First-principles data

formula, space group, case, theory, calculated band gap [eV]
In2Se2S, Cm, -, RS-DDH, 1.7
C2INO, P-1, at p = 4 GPa, rVV10, 0.9